formula; space group; case; functional; surface energy per unit area [J/m2]
La2MgVO6(0001) slab; R-3; a half layer of Mg termination above LaO3; r²SCAN+U; 1.43
η2-CuAl; C2/m; (010) surface, ending in CuAl over CuAl; r2SCAN; 1.40